formula; case; method; result
diamond cubic elemental silicon; Zn_Si–Cuᵢ pair, charge 0, spin 1/2, about Cs symmetry, nucleus: Cu with 1 Zn at 2.32 Å and 7 Si at 2.52 to 2.89 Å, part of the defect, 2.53 Å from the atom with the most spin; HSE06; "net spin on the atom (in its Voronoi cell) 0.056 electrons; net s spin on the atom (in its PAW sphere) -0.003 electrons; net p spin on the atom (in its PAW sphere) 0.003 electrons; net d spin on the atom (in its PAW sphere) 0.049 electrons"
4H-carborundum; B_C–B_C pair, 4H polytype, charge -1, spin 1/2, on the quasi-cubic site of C and the quasi-cubic site of C, about Cs symmetry, nucleus: Si with 4 C at 1.88 to 1.89 Å, 4.78 Å from the atom with the most spin, mean of 2 alike; r2SCAN on HSE06 geometries; net spin on the atom (in its Voronoi cell) 0.009 electrons